Relaxed structures from a DFT study of Nb on C's site in SiC (P63mc)

They can include metastable forms and reference structures, such as a clean host or a free molecule. Learned potentials proposed many of the starting structures, and made any amorphous part.

A periodic cell (C47NbSi48, charge +5), relaxed in r2SCAN with forces of up to 0.38 eV/Å left:
96
Lattice="0 0 10.0772 9.2335 5.3309 0 0 10.6619 0" pbc="T T T"
Si 1.535 2.693 0.021
Si 4.595 2.653 0.011
Si 0.009 5.336 0.021
Si 3.066 5.337 0.015
Si 1.573 7.993 0.001
Si 4.626 8.001 0.02
Si 7.708 8.028 0
Si 3.1 10.645 0.021
Si 6.154 10.648 0.014
Nb 8.651 4.994 1.02
C 1.574 2.679 1.908
C 4.633 2.674 1.895
C 0.02 5.35 1.904
C 6.235 5.333 1.883
C 3.089 5.36 1.897
C 7.732 7.934 1.891
C 4.642 8.005 1.904
C 1.504 8.063 1.893
C 3.106 10.687 1.908
C 6.185 10.655 1.896
C 7.736 13.394 1.884
Si 3.109 1.796 2.549
Si 4.597 4.434 2.536
Si 1.557 4.473 2.549
Si 3.109 7.136 2.55
Si 4.653 9.773 2.548
Si 7.736 9.784 2.55
Si 6.139 12.425 2.536
Si 0.083 1.854 2.625
Si 0.017 7.112 2.558
Si 6.168 7.12 2.557
Si 1.651 9.804 2.628
Si 7.422 4.285 2.881
C 3.092 1.786 4.431
C 1.546 4.452 4.426
C 4.62 4.45 4.421
C 3.082 7.121 4.425
C 6.16 7.104 4.438
C 4.629 9.775 4.426
C 7.708 9.77 4.424
C 6.164 12.437 4.421
C 9.232 12.445 4.439
C 0.018 1.78 4.476
C 1.55 9.788 4.478
C 7.668 4.427 4.63
Si 0.019 0.011 5.069
Si 1.576 2.693 5.053
Si 4.625 2.67 5.055
Si 0.009 5.325 5.06
Si 3.075 5.342 5.052
Si 6.097 5.357 5.107
Si 1.548 7.981 5.052
Si 4.616 8.007 5.059
Si 7.686 8.012 5.051
Si 3.121 10.68 5.053
Si 6.164 10.654 5.051
Si 7.688 13.262 5.107
C 1.56 2.709 6.929
C 4.621 2.667 6.938
C 0.006 5.328 6.944
C 3.08 5.34 6.938
C 1.561 7.982 6.936
C 4.617 8.002 6.944
C 7.693 8.023 6.935
C 3.127 10.658 6.929
C 6.165 10.659 6.938
C 0.013 0.007 7.034
C 6.11 5.331 6.965
C 7.672 13.288 6.966
Si 1.712 0.988 7.482
Si 7.566 6.292 7.487
Si -0.001 8.737 7.487
Si 6.137 3.542 7.568
Si 0.01 3.567 7.574
Si 3.104 3.582 7.576
Si 1.546 6.199 7.575
Si 4.58 6.241 7.582
Si 3.095 8.886 7.574
Si 6.142 8.9 7.575
Si 7.696 11.507 7.582
Si 4.654 11.558 7.576
Si 0.069 0.04 8.909
C 7.684 6.215 9.429
C 9.224 14.209 9.429
C 1.565 0.904 9.456
C 6.14 3.544 9.455
C 0.007 3.556 9.467
C 3.076 3.558 9.47
C 1.535 6.231 9.47
C 4.599 6.23 9.473
C 3.083 8.89 9.466
C 6.164 8.876 9.469
C 4.619 11.546 9.47
C 7.695 11.528 9.473
Si 6.083 5.307 10.037
Si 7.637 13.276 10.037

A periodic cell (C47NbSi48, charge +5, atomic moments summing to 1.3 μB), relaxed in r2SCAN with forces of up to 0.33 eV/Å left:
96
Lattice="0 0 10.0772 9.2335 5.3309 0 0 10.6619 0" pbc="T T T"
Si 1.54 2.693 0.018
Si 4.593 2.654 0.009
Si 0.018 5.337 0.022
Si 3.074 5.337 0.013
Si 1.586 7.992 0.01
Si 4.633 8.005 0.023
Si 7.716 8.035 0.02
Si 3.106 10.649 0.016
Si 6.157 10.652 0.015
Nb 8.665 15.586 1.089
C 1.56 2.674 1.901
C 4.623 2.675 1.897
C 6.248 5.347 1.887
C 0.016 5.352 1.904
C 3.09 5.361 1.895
C 1.524 8.036 1.898
C 4.638 8.005 1.904
C 7.711 7.988 1.904
C 3.106 10.685 1.899
C 6.184 10.665 1.896
C 7.74 13.4 1.884
Si 3.089 1.789 2.542
Si 4.567 4.428 2.546
Si 1.549 4.462 2.542
Si 3.103 7.133 2.546
Si 4.643 9.777 2.543
Si 7.725 9.791 2.548
Si 6.11 12.409 2.544
Si 0.041 1.83 2.581
Si 0.03 7.107 2.561
Si 6.17 7.144 2.562
Si 1.627 9.801 2.592
Si 7.257 4.197 2.915
C 3.089 1.786 4.425
C 4.622 4.45 4.428
C 1.546 4.453 4.421
C 0.002 7.114 4.44
C 3.084 7.12 4.425
C 6.161 7.111 4.442
C 4.629 9.776 4.422
C 7.707 9.775 4.428
C 6.161 12.442 4.426
C 0.01 1.778 4.459
C 1.547 9.786 4.463
C 7.664 4.426 4.615
Si 1.567 2.691 5.04
Si 1.553 7.987 5.047
Si 3.117 10.678 5.042
Si 0.024 0.016 5.05
Si 4.618 2.668 5.059
Si 0.011 5.325 5.059
Si 3.071 5.347 5.053
Si 6.095 5.372 5.117
Si 4.616 8.01 5.059
Si 7.693 8.014 5.051
Si 6.166 10.65 5.053
Si 7.696 13.256 5.114
C 1.562 2.713 6.919
C 4.622 2.669 6.939
C 0.011 5.33 6.944
C 3.085 5.342 6.938
C 1.566 7.983 6.932
C 4.622 8.005 6.944
C 7.698 8.022 6.939
C 3.132 10.659 6.92
C 6.168 10.661 6.938
C 6.12 5.335 6.973
C 0.016 10.67 7.04
C 7.678 13.291 6.969
Si 1.722 0.993 7.474
Si 7.581 6.293 7.499
Si 0.01 8.743 7.487
Si 6.138 3.543 7.567
Si 0.014 3.568 7.575
Si 3.104 3.584 7.574
Si 1.55 6.203 7.574
Si 4.585 6.245 7.583
Si 3.099 8.889 7.572
Si 6.148 8.9 7.577
Si 7.702 11.507 7.579
Si 4.657 11.558 7.574
Si 0.092 10.712 8.925
C 0.002 8.884 9.436
C 1.589 11.577 9.434
C 6.14 3.545 9.456
C 0.013 3.559 9.467
C 3.079 3.563 9.468
C 1.543 6.232 9.468
C 4.612 6.233 9.476
C 7.712 6.21 9.465
C 3.09 8.892 9.465
C 6.171 8.879 9.47
C 4.627 11.548 9.468
C 7.704 11.53 9.472
Si 6.098 5.306 10.037
Si 7.635 13.278 10.024

A periodic cell (C47NbSi48, charge +4, atomic moments summing to 0.7 μB), relaxed in r2SCAN with forces of up to 0.52 eV/Å left:
96
Lattice="0 0 10.0772 9.2335 5.3309 0 0 10.6619 0" pbc="T T T"
Si 1.539 2.693 0.021
Si 4.603 2.657 0.012
Si 0.01 5.334 0.023
Si 3.07 5.335 0.018
Si 1.576 7.987 0.012
Si 4.625 8.003 0.022
Si 7.705 8.033 0.012
Si 3.102 10.647 0.021
Si 6.154 10.652 0.017
Nb 8.699 15.678 1.087
C 1.569 2.676 1.902
C 4.633 2.675 1.895
C 0.014 5.343 1.904
C 3.09 5.349 1.898
C 6.23 5.338 1.891
C 1.531 8.016 1.9
C 4.633 8.003 1.903
C 7.706 7.983 1.899
C 3.102 10.683 1.902
C 6.175 10.663 1.897
C 7.736 13.387 1.891
Si 3.101 1.791 2.541
Si 4.598 4.435 2.535
Si 1.551 4.46 2.543
Si 3.102 7.121 2.544
Si 4.638 9.775 2.543
Si 7.719 9.788 2.544
Si 6.139 12.427 2.534
Si 0.047 1.83 2.587
Si 0.024 7.104 2.554
Si 6.165 7.132 2.554
Si 1.611 9.789 2.59
Si 7.437 4.293 2.887
C 3.089 1.784 4.426
C 4.619 4.448 4.423
C 1.544 4.452 4.424
C 3.084 7.115 4.425
C 6.16 7.104 4.439
C 4.627 9.773 4.424
C 7.704 9.775 4.425
C 6.161 12.438 4.423
C 9.232 12.444 4.439
C 0.01 1.775 4.468
C 1.543 9.784 4.469
C 7.665 4.425 4.64
Si 1.566 2.689 5.039
Si 1.552 7.984 5.045
Si 7.69 8.014 5.045
Si 3.112 10.674 5.04
Si 0.02 0.012 5.071
Si 4.622 2.668 5.054
Si 0.007 5.325 5.057
Si 3.074 5.341 5.05
Si 6.097 5.357 5.11
Si 4.615 8.005 5.057
Si 6.162 10.654 5.05
Si 7.688 13.263 5.109
C 1.559 2.708 6.922
C 4.624 2.669 6.939
C 0.006 5.33 6.944
C 3.082 5.339 6.938
C 1.562 7.981 6.931
C 4.619 8.002 6.944
C 7.694 8.024 6.931
C 3.125 10.658 6.922
C 6.165 10.661 6.938
C 0.014 0.008 7.045
C 6.114 5.334 6.969
C 7.676 13.289 6.968
Si 1.709 0.986 7.482
Si 7.572 6.296 7.5
Si 0.006 8.739 7.499
Si 6.143 3.546 7.573
Si 0.01 3.567 7.572
Si 3.103 3.58 7.573
Si 1.547 6.201 7.573
Si 4.584 6.241 7.585
Si 3.094 8.886 7.571
Si 6.144 8.901 7.573
Si 7.697 11.51 7.585
Si 4.652 11.558 7.573
Si 0.075 0.043 8.932
C 1.58 0.912 9.447
C 7.691 6.224 9.435
C 0.001 8.878 9.432
C 6.149 3.55 9.46
C 0.008 3.556 9.464
C 3.081 3.559 9.466
C 1.539 6.226 9.467
C 4.602 6.231 9.474
C 3.083 8.89 9.464
C 6.162 8.881 9.466
C 7.698 11.53 9.474
C 4.623 11.55 9.466
Si 6.096 5.316 10.047
Si 7.651 13.282 10.046

A periodic cell (C47NbSi48, charge -3), relaxed in r2SCAN with forces of up to 0.23 eV/Å left:
96
Lattice="0 0 10.0772 9.2335 5.3309 0 0 10.6619 0" pbc="T T T"
Si 4.584 2.646 0.012
Si 1.456 2.66 0.006
Si 3.054 5.315 0.02
Si 7.713 7.943 0.04
Si 1.5 8.046 0.043
Si 4.604 7.977 0.017
Si 3.031 10.593 0.006
Si 6.129 10.651 0.02
Si 9.21 10.662 0.017
Nb 0.958 11.214 1.515
C 4.614 2.663 1.89
C 1.538 2.751 1.933
C 3.125 5.294 1.894
C 6.216 5.349 1.867
C 1.6 7.82 1.926
C 4.615 7.981 1.901
C 7.575 8.134 1.923
C 3.154 10.62 1.933
C 6.147 10.718 1.894
C 9.221 10.667 1.901
C 7.741 13.369 1.866
Si 8.021 15.29 2.351
Si 4.672 4.433 2.498
Si 1.553 4.455 2.525
Si 3.125 7.032 2.532
Si -0.001 7.098 2.514
Si 6.147 7.111 2.513
Si 4.635 9.78 2.525
Si 7.655 9.849 2.532
Si 6.175 12.49 2.497
Si 3.066 1.77 2.591
Si 9.076 7.403 2.707
Si 1.715 9.486 2.705
C 7.74 4.468 4.346
C 4.632 4.432 4.398
C 1.554 4.481 4.425
C 0.01 7.117 4.417
C 3.114 7.086 4.43
C 6.169 7.111 4.416
C 4.659 9.767 4.425
C 7.695 9.813 4.429
C 6.154 12.456 4.397
C 3.071 1.772 4.46
C 9.21 7.215 4.545
C 1.622 9.697 4.545
Si 4.619 2.666 5.041
Si 0.008 5.348 5.048
Si 3.102 5.322 5.048
Si 6.193 5.314 4.981
Si 4.638 7.993 5.048
Si 0.037 10.682 4.953
Si 6.161 10.685 5.047
Si 7.698 13.367 4.981
Si 1.538 2.71 5.074
Si 1.576 7.946 5.091
Si 7.67 8.052 5.091
Si 3.118 10.637 5.074
C 1.531 2.674 6.942
C 4.605 2.658 6.931
C 3.073 5.313 6.94
C 6.13 5.312 6.869
C 9.218 5.322 6.865
C 1.541 7.944 6.945
C 4.608 7.989 6.934
C 7.651 8.024 6.944
C 3.082 10.65 6.942
C 6.138 10.667 6.94
C 9.223 10.657 6.935
C 7.665 13.314 6.869
Si 1.522 0.878 7.541
Si 6.148 3.549 7.541
Si 7.649 6.223 7.473
Si 9.214 14.175 7.473
Si 3.068 3.538 7.585
Si 1.53 6.196 7.597
Si 4.612 6.206 7.556
Si 3.064 8.869 7.569
Si 6.13 8.889 7.596
Si 9.212 8.88 7.57
Si 4.598 11.549 7.585
Si 7.681 11.551 7.556
C 7.574 6.227 9.306
C 9.178 14.108 9.306
C 1.521 0.879 9.354
C 6.131 3.54 9.442
C 4.587 6.202 9.447
C 7.665 11.533 9.447
C 3.048 3.534 9.47
C 1.522 6.215 9.482
C 3.068 8.841 9.451
C 6.141 8.874 9.481
C 9.19 8.899 9.451
C 4.584 11.535 9.47
Si 9.062 5.232 9.776
Si 6.128 5.327 10.066
Si 7.677 13.305 10.066

A periodic cell (C47NbSi48, charge -2, atomic moments summing to 0.4 μB), relaxed in r2SCAN with forces of up to 0.25 eV/Å left:
96
Lattice="0 0 10.0772 9.2335 5.3309 0 0 10.6619 0" pbc="T T T"
Si 1.471 2.659 0
Si 4.592 2.651 0.006
Si 3.062 5.313 0.014
Si 1.506 8.015 0.026
Si 4.602 7.978 0.011
Si 7.693 7.96 0.025
Si 3.041 10.606 0
Si 6.133 10.657 0.014
Si 9.211 10.658 0.011
Nb 0.954 11.203 1.598
C 1.536 2.746 1.922
C 4.621 2.668 1.886
C 3.126 5.285 1.891
C 6.212 5.35 1.869
C 1.602 7.79 1.904
C 4.611 7.982 1.896
C 7.549 8.152 1.903
C 3.151 10.62 1.922
C 6.141 10.725 1.891
C 9.22 10.664 1.896
C 7.739 13.368 1.869
Si 7.985 4.609 2.381
Si 4.673 4.434 2.501
Si 1.55 4.458 2.526
Si 3.128 7.021 2.528
Si 6.141 7.112 2.512
Si 4.638 9.776 2.527
Si 7.647 9.858 2.528
Si 9.23 12.425 2.512
Si 6.176 12.492 2.5
Si 3.094 1.787 2.583
Si 9.045 7.462 2.688
Si 1.752 9.431 2.689
C 4.631 4.434 4.399
C 1.552 4.471 4.424
C 7.734 4.465 4.36
C 0.009 7.113 4.414
C 3.107 7.085 4.425
C 6.164 7.113 4.414
C 4.648 9.77 4.425
C 7.69 9.809 4.425
C 6.156 12.456 4.398
C 3.074 1.774 4.455
C 9.212 7.199 4.524
C 1.608 9.709 4.525
Si 0.025 0.013 4.978
Si 4.623 2.668 5.044
Si 0.005 5.345 5.045
Si 3.1 5.32 5.046
Si 6.187 5.318 4.99
Si 4.631 7.993 5.045
Si 6.158 10.686 5.046
Si 7.699 13.361 4.99
Si 1.54 2.702 5.073
Si 1.568 7.948 5.085
Si 7.668 8.045 5.084
Si 3.111 10.644 5.073
C 1.532 2.67 6.944
C 4.607 2.659 6.931
C 3.074 5.314 6.935
C 6.133 5.315 6.876
C 9.221 5.323 6.881
C 1.542 7.952 6.942
C 4.608 7.99 6.931
C 7.658 8.021 6.941
C 3.079 10.652 6.944
C 6.14 10.667 6.935
C 9.224 10.657 6.932
C 7.67 13.316 6.877
Si 6.15 3.55 7.543
Si 7.652 6.223 7.486
Si 9.216 14.178 7.487
Si 1.523 0.878 7.551
Si 3.07 3.541 7.579
Si 1.532 6.194 7.587
Si 4.612 6.207 7.553
Si 3.066 8.87 7.568
Si 6.131 8.891 7.586
Si 9.215 8.881 7.568
Si 4.602 11.549 7.579
Si 7.682 11.551 7.554
C 7.586 6.23 9.327
C 9.188 14.118 9.329
C 1.526 0.88 9.385
C 6.136 3.543 9.443
C 4.589 6.205 9.446
C 7.67 11.534 9.446
C 3.054 3.535 9.466
C 1.524 6.203 9.471
C 3.063 8.85 9.453
C 6.134 8.881 9.47
C 9.195 8.889 9.453
C 4.59 11.539 9.465
Si 9.079 5.244 9.817
Si 6.13 5.329 10.067
Si 7.68 13.307 10.067

A periodic cell (C47NbSi48, charge +4, atomic moments summing to 0.6 μB), relaxed in r2SCAN with forces of up to 0.44 eV/Å left:
96
Lattice="0 0 10.0772 9.2335 5.3309 0 0 10.6619 0" pbc="T T T"
Si 0.022 5.341 0.001
Si 1.559 7.997 0.012
Si 3.099 10.672 0
Si 6.169 10.676 0.011
C 1.73 2.774 1.773
C 0.019 0.024 1.889
C 0.027 5.33 1.892
C 6.188 5.347 1.916
C 3.12 5.362 1.885
C 1.548 8.01 1.9
C 4.571 8.049 1.871
C 7.727 7.998 1.888
C 3.093 10.682 1.891
C 6.175 10.658 1.9
C 4.667 13.344 1.885
C 7.719 13.258 1.871
Si 0.263 1.928 2.172
Si 6.05 7.175 2.371
Si 7.701 14.976 2.372
Si 4.62 4.442 2.532
Si 1.585 4.497 2.501
Si 0.037 7.094 2.528
Si 3.071 7.119 2.526
Si 1.58 9.775 2.535
Si 4.625 9.809 2.528
Si 7.718 9.805 2.535
Si 3.15 12.448 2.501
Si 6.163 12.423 2.526
Nb 7.98 6.382 3.661
C 3.062 1.768 4.391
C 1.526 4.43 4.391
C 4.601 4.431 4.417
C 0.017 7.11 4.419
C 3.091 7.098 4.416
C 1.594 9.742 4.43
C 4.628 9.784 4.418
C 7.697 9.834 4.43
C 6.154 12.45 4.416
C 6.144 7.133 4.452
C 7.71 15.077 4.451
Si 1.559 2.676 5.023
Si 0.019 5.348 5.059
Si 3.071 5.326 5.051
Si 6.066 5.276 5.131
Si 1.56 7.957 5.067
Si 4.578 8.033 5.072
Si 3.104 10.667 5.059
Si 6.133 10.697 5.067
Si 4.61 13.321 5.052
Si 7.708 13.272 5.072
Si 7.559 8.213 5.244
Si 0.12 10.433 5.244
C 1.516 2.65 6.901
C 0.013 5.336 6.934
C 3.082 5.336 6.921
C 1.547 7.994 6.941
C 4.62 8.001 6.945
C 3.091 10.667 6.933
C 6.159 10.666 6.941
C 4.625 13.324 6.921
C 7.702 13.324 6.945
C 6.156 5.329 6.963
C 7.686 8.019 7.025
C 0.017 10.639 7.025
Si 3.101 3.564 7.526
Si 0.02 3.579 7.577
Si 1.551 6.218 7.574
Si 4.609 6.228 7.575
Si 7.694 6.216 7.582
Si 0.014 8.841 7.611
Si 3.076 8.893 7.57
Si 6.127 8.915 7.61
Si 7.703 11.541 7.57
Si 1.573 11.551 7.577
Si 4.624 11.557 7.574
Si 6.161 14.2 7.575
C 3.13 3.582 9.404
C 1.565 0.906 9.457
C 0.031 3.564 9.457
C 1.559 6.227 9.463
C 4.637 6.237 9.465
C 7.711 6.226 9.461
C 0.017 8.878 9.485
C 3.08 8.901 9.456
C 6.161 8.899 9.484
C 7.712 11.541 9.456
C 4.635 11.56 9.463
C 6.183 14.22 9.465
Si 1.615 2.707 9.981
Si 6.172 5.338 10.047
Si 7.712 8.008 10.033
Si 0.02 10.667 10.034
Si 3.099 5.345 10.067
Si 4.608 8.019 10.053
Si 4.642 13.335 10.067
Si 7.712 13.305 10.053

A periodic cell (C47NbSi48, charge +4, atomic moments summing to 0.7 μB), relaxed in r2SCAN with forces of up to 0.38 eV/Å left:
96
Lattice="0 0 10.0772 9.2335 5.3309 0 0 10.6619 0" pbc="T T T"
Si 1.523 2.684 0.014
Si 4.585 2.654 0.002
Si 3.063 5.332 0.007
Si 4.617 7.995 0.013
Si 7.699 8.022 0.011
Si 3.091 10.643 0.011
Si 6.143 10.645 0.01
Si 9.232 10.662 0.013
Nb 8.761 15.563 1.059
C 1.546 2.672 1.897
C 4.611 2.68 1.887
C 0.003 5.349 1.895
C 6.223 5.343 1.889
C 3.073 5.36 1.888
C 4.619 8.006 1.894
C 7.694 7.991 1.897
C 1.481 8.064 1.878
C 3.102 10.686 1.898
C 6.166 10.666 1.89
C 7.704 13.376 1.877
Si 3.083 1.796 2.532
Si 4.586 4.439 2.53
Si 1.536 4.46 2.532
Si 3.083 7.137 2.531
Si 6.156 7.132 2.547
Si 4.636 9.778 2.534
Si 7.705 9.788 2.535
Si 6.118 12.429 2.521
Si 9.228 12.439 2.544
Si 0.02 1.809 2.569
Si 1.621 9.823 2.611
Si 7.425 4.293 2.874
C 3.075 1.783 4.418
C 1.53 4.449 4.414
C 4.604 4.448 4.417
C 3.067 7.116 4.41
C 6.146 7.104 4.432
C 4.615 9.771 4.416
C 7.691 9.773 4.418
C 6.144 12.434 4.41
C 9.218 12.443 4.428
C 9.228 7.105 4.454
C 1.538 9.785 4.471
C 7.65 4.419 4.63
Si 1.549 2.685 5.031
Si 4.608 2.667 5.044
Si 3.06 5.339 5.04
Si 1.538 7.981 5.035
Si 4.603 8.003 5.048
Si 7.677 8.009 5.039
Si 3.105 10.675 5.04
Si 6.15 10.652 5.042
Si 9.227 10.654 5.047
Si 0.003 0.011 5.058
Si 6.085 5.355 5.101
Si 7.669 13.259 5.096
C 1.546 2.703 6.914
C 4.608 2.664 6.929
C 3.07 5.335 6.928
C 1.552 7.974 6.915
C 4.606 7.996 6.934
C 7.681 8.017 6.928
C 3.115 10.655 6.917
C 6.151 10.654 6.929
C 9.228 10.655 6.934
C 0.002 0.002 7.031
C 6.103 5.329 6.962
C 7.657 13.28 6.952
Si 1.697 0.98 7.476
Si 7.563 6.287 7.494
Si 9.224 14.059 7.473
Si 6.126 3.539 7.563
Si 3.089 3.576 7.566
Si 1.535 6.195 7.563
Si 4.574 6.235 7.58
Si 3.083 8.881 7.561
Si 6.131 8.894 7.569
Si 9.231 8.892 7.567
Si 7.683 11.502 7.574
Si 4.641 11.554 7.569
Si 0.059 10.688 8.921
C 6.129 3.54 9.448
C 7.693 6.207 9.445
C 1.565 11.56 9.436
C 9.217 14.178 9.38
C 3.063 3.555 9.459
C 1.53 6.223 9.459
C 4.604 6.221 9.471
C 3.075 8.884 9.454
C 6.154 8.872 9.461
C 9.23 8.883 9.46
C 4.611 11.544 9.461
C 7.685 11.523 9.463
Si 7.627 13.274 10.028
Si 6.107 5.303 10.051
Si 1.562 7.986 10.06

A periodic cell (C47NbSi48, charge +4, atomic moments summing to 0.7 μB), relaxed in r2SCAN with forces of up to 0.47 eV/Å left:
96
Lattice="0 0 10.0772 9.2335 5.3309 0 0 10.6619 0" pbc="T T T"
Si 1.548 2.684 0.015
Si 0.005 5.33 0.017
Si 3.07 5.321 0.017
Si 1.547 7.978 0.027
Si 4.606 7.983 0.015
Si 3.08 10.633 0.027
Si 6.143 10.644 0.019
Si 4.603 13.291 0.017
Si 7.662 13.282 0.017
Nb 8.39 5.8 1.283
C 1.63 2.725 1.904
C 0.022 5.293 1.899
C 3.119 5.348 1.896
C 6.24 5.312 1.889
C 7.737 7.899 1.892
C 1.506 7.994 1.905
C 4.614 7.978 1.896
C 6.141 10.585 1.898
C 3.048 10.661 1.905
C 7.667 13.187 1.906
C 4.643 13.3 1.899
Si 4.621 4.402 2.54
Si 1.589 4.479 2.545
Si 0.006 7.05 2.545
Si 3.077 7.113 2.542
Si 4.595 9.74 2.541
Si 7.712 9.759 2.538
Si 6.131 12.345 2.547
Si 3.113 12.431 2.547
Si 6.119 7.106 2.579
Si 1.475 9.791 2.556
Si 0.202 1.988 2.743
Si 7.595 14.797 2.74
C 1.548 4.436 4.429
C 4.62 4.424 4.42
C 3.078 7.096 4.424
C 6.16 7.086 4.443
C 4.609 9.748 4.423
C 7.695 9.75 4.418
C 3.082 12.425 4.434
C 6.147 12.401 4.431
C 9.228 12.41 4.432
C 0.023 1.785 4.549
C 1.52 9.762 4.462
C 7.68 15.051 4.548
Si 1.538 7.963 5.039
Si 3.088 10.647 5.038
Si 1.593 2.689 5.09
Si 0.006 5.307 5.056
Si 3.081 5.325 5.05
Si 6.121 5.311 5.067
Si 4.602 7.985 5.058
Si 7.679 8.007 5.067
Si 0.01 10.637 5.078
Si 6.144 10.63 5.051
Si 7.683 13.239 5.088
Si 4.622 13.304 5.055
C 1.563 2.692 6.949
C -0.001 5.311 6.941
C 3.082 5.316 6.936
C 6.124 5.304 6.939
C 1.551 7.957 6.926
C 4.609 7.982 6.943
C 7.685 8.008 6.938
C 3.101 10.639 6.926
C 6.153 10.637 6.937
C 4.616 13.307 6.94
C 7.665 13.265 6.948
C 0.001 10.639 7.082
Si 7.587 6.262 7.478
Si 1.673 11.619 7.505
Si 9.222 14.037 7.508
Si 0.01 3.555 7.563
Si 3.107 3.561 7.584
Si 1.546 6.183 7.573
Si 4.59 6.216 7.562
Si 3.075 8.866 7.573
Si 6.13 8.881 7.563
Si 4.634 11.533 7.572
Si 7.686 11.493 7.585
Si 6.142 14.178 7.563
Si 0.082 10.595 9.046
C 1.562 0.908 9.444
C 7.653 6.223 9.378
C 9.211 14.159 9.448
C 3.087 3.546 9.474
C 0.016 3.553 9.457
C 1.539 6.21 9.469
C 4.602 6.214 9.457
C 3.067 8.871 9.468
C 6.136 8.873 9.459
C 4.607 11.526 9.469
C 7.689 11.52 9.475
C 6.145 14.176 9.457
Si 6.074 5.261 10.014
Si 7.698 8.074 10.012

A periodic cell (C47NbSi48, charge +5), relaxed in r2SCAN with forces of up to 0.27 eV/Å left:
96
Lattice="0 0 10.0772 9.2335 5.3309 0 0 10.6619 0" pbc="T T T"
Si 1.521 2.69 0.024
Si 4.584 2.676 0.012
Si 3.07 5.33 0.015
Si 6.11 5.335 0.015
Si 4.634 8.008 0.013
Si 7.699 8.018 0.025
Si 3.108 10.668 0.012
Si 6.147 10.659 0.013
Si 9.226 10.666 0
Nb 9.224 14.859 1.271
C 1.526 2.654 1.906
C 4.617 2.719 1.896
C 3.016 5.371 1.896
C 6.033 5.396 1.908
C 7.691 7.977 1.906
C 1.503 8.113 1.866
C 4.604 8.051 1.896
C 3.176 10.731 1.903
C 6.194 10.703 1.894
C 9.224 10.689 1.885
C 7.715 13.44 1.863
Si 1.514 4.464 2.544
Si 4.534 4.483 2.548
Si 3.099 7.14 2.545
Si 6.113 7.162 2.55
Si 4.677 9.813 2.546
Si 7.701 9.79 2.545
Si 6.12 12.472 2.544
Si 3.1 1.833 2.551
Si 9.226 7.115 2.587
Si 9.224 12.413 2.59
Si 7.395 4.569 2.756
Si 1.818 9.906 2.76
C 3.078 1.803 4.434
C 1.523 4.462 4.422
C 4.591 4.468 4.429
C 3.067 7.134 4.418
C 6.137 7.134 4.434
C 4.625 9.8 4.427
C 7.693 9.793 4.423
C 6.149 12.464 4.417
C 9.224 12.472 4.439
C 9.225 7.115 4.467
C 7.651 4.477 4.553
C 1.567 9.81 4.555
Si 1.547 2.698 5.047
Si 7.669 8.027 5.048
Si 4.608 2.697 5.057
Si 3.057 5.349 5.052
Si 6.078 5.381 5.094
Si 9.226 5.368 5.09
Si 1.553 7.993 5.064
Si 4.609 8.028 5.057
Si 3.14 10.714 5.095
Si 6.16 10.68 5.051
Si 9.225 10.663 5.057
Si 7.664 13.323 5.063
C 1.541 2.706 6.93
C 4.608 2.683 6.939
C 3.066 5.348 6.934
C 1.555 7.991 6.935
C 4.61 8.015 6.939
C 7.678 8.034 6.931
C 6.152 10.678 6.933
C 9.226 10.671 6.937
C 7.662 13.321 6.934
C 6.098 5.349 6.951
C 3.122 10.681 6.952
C 9.226 5.355 7.086
Si 1.676 0.979 7.51
Si 7.547 6.305 7.511
Si 9.225 14.11 7.455
Si 3.083 3.585 7.574
Si 6.121 3.572 7.556
Si 1.536 6.202 7.552
Si 4.572 6.25 7.583
Si 3.098 8.903 7.556
Si 6.137 8.915 7.573
Si 9.227 8.902 7.572
Si 7.684 11.532 7.55
Si 4.649 11.581 7.583
Si 9.23 5.427 9.056
C 6.118 3.573 9.45
C 1.534 6.203 9.448
C 7.686 11.533 9.446
C 9.224 14.16 9.364
C 3.06 3.561 9.47
C 4.598 6.237 9.475
C 7.654 6.228 9.459
C 3.1 8.905 9.451
C 6.162 8.89 9.47
C 9.227 8.89 9.468
C 1.571 11.565 9.452
C 4.623 11.566 9.473
Si 1.638 7.946 9.975
Si 7.578 13.275 9.972
